Simulation summary

| formula | space group | system | method | remark | result |
|---|---|---|---|---|---|
| PbSnGa$_{2}$Sr$_{3}$ | Imm2, orthorhombic | - | GGA-PBEsol | - | lowest optical phonon at the zone centre (negative if imaginary) 37.99 cm⁻¹ |
| Ti$_{2}$In$_{2}$O$_{7}$ | C2/m, monoclinic | (001) plane strained biaxially by -1% | r²SCAN | - | lowest optical phonon at the zone centre (negative if imaginary) 101.5 cm⁻¹ |
| PtBa$_{2}$Se | P4/mmm, tetragonal | - | r²SCAN | - | lowest optical phonon at the zone centre (negative if imaginary) 42.75 cm⁻¹; mean lattice thermal conductivity at 300 K 3.691 W/(m K); lattice thermal conductivity across the c axis at 300 K 3.919 W/(m K); lattice thermal conductivity along the c axis at 300 K 3.234 W/(m K); mean lattice thermal conductivity at 300 K with a single isotope of each element 3.739 W/(m K) |
| InAgPdCo | Pmmm, orthorhombic | [001], [010] shear strain component = +3% | GGA-PBEsol | doubtful: it relaxed to a cell whose proportions differ from the given one's by over 8% | lowest optical phonon at the zone centre (negative if imaginary) 81.53 cm⁻¹ |